{"formula": "clean (0001) facet of Ru", "case": "reaction Hf(NMe2)4 → Hf(NMe2)3* + NMe2* (Hf(NMe2)4 = tetrakis(dimethylamido)hafnium) at a full inhibitor layer of butylamine (bound by BuNH2 → C4H10N* + ½ H2; 2.5 per nm²), in-plane cell area 1.57 nm², pressure of the gas 10 Pa", "xc": "transition-state theory on rev-vdW-DF2//r2SCAN+rVV10", "remark": "not checked against measurements; from a constrained structure, not a true saddle; the inhibitors move aside, over an unknown barrier; with estimated vibrations", "log10 of the rate constant of the reaction from the adsorbed state in s⁻¹ (250 °C)": -17.1}
{"formula": "m-HfO₂", "case": "Ni-on-Hf substitution, charge -1, spin 1/2, about C1 symmetry, nucleus: O with 3 Hf at 2.13 to 2.30 Å and 1 Ni at 2.22 Å, 2.22 Å from the atom with the most spin", "xc": "PBEsol on HSE06 geometries", "remark": "the ground state is unsure", "isotropic ¹⁷O hyperfine coupling a [MHz]": -9.88, "axial ¹⁷O hyperfine coupling b (A∥ = a + 2b) [MHz]": 1.14, "quadrupole coupling eQVzz/h of ¹⁷O [MHz]": -2.69, "net spin on the atom (in its Voronoi cell) [electrons]": 0.006}
{"formula": "(100)-oriented freestanding β-Ga₂O₃ (C2/m) film 6 cation layers thick", "case": "orientation referred to a 12.2 Å × 3.0 Å × 5.8 Å cell, 2×1 periodic cell, after adsorption of 2 H₂O per 35 Å² on each face", "xc": "one-shot HSE06 on r2SCAN+rVV10 orbitals and geometries", "remark": "the same calculation in r2SCAN+rVV10 missed its lab check", "surface energy (mean of both faces, relative to the crystal and free H2O at 0 K) [J/m2]": 0.06, "energy change from the bare film (per H2O taken up, negative if favorable) [eV]": -0.532}
{"formula": "clean (0001) facet of Co", "case": "reaction Hf(NMe2)4 → Hf(NMe2)3* + NMe2* (Hf(NMe2)4 = tetrakis(dimethylamido)hafnium) at a full inhibitor layer of ethanol (bound by EtOH → C2H5O* + ½ H2; 5.4 per nm²), less one molecule per cell,, A = 1.47 nm² per cell", "xc": "r2SCAN+rVV10", "remark": "not checked against measurements; an unconfirmed saddle; the reference layer relaxed to a lower form", "transition-state energy (relative to the separated reactants) [eV]": 1.44, "activation barrier (from the adsorbed state) [eV]": 2.10}